DFT results

With PBE+U, we obtain for TaFePbO₅ (C2/c, No. 15) a largest atomic spin magnetic moment of 4.220 μB.